Simulation summary

| Crystal | Space group | Functional | Density of electronic states at ε_F [per eV per atom] |
|---|---|---|---|
| Ba₂BiMg₄Sn₃ | No. 115 | r2SCAN | 0.16 |
| AcCeO₂Sb | No. 107 | r2SCAN | 0.50 |
| FeTe2 | C2/m | r2SCAN | 0.49 |
| Cs₃LiSe₆U₂ | No. 12 | r²SCAN+rVV10 | 0.19 |
| Co3B | Cmcm | r2SCAN | 0.80 |
| Fe₃GeV₂ | No. 194 | r2SCAN | 0.90 |
| CaS₈Zr₄ | No. 166 | r2SCAN | 0.36 |
| Nb5W2Mo5 | C2/m | r2SCAN | 0.51 |
| AlBiMg₆ | No. 38 | r2SCAN | 0.33 |
| Au₂CaGa₃ | No. 12 | r2SCAN | 0.34 |
| AuC₂Nb₃ | No. 194 | r2SCAN | 0.40 |
| MoNb₂Ta | No. 216 | r2SCAN | 1.07 |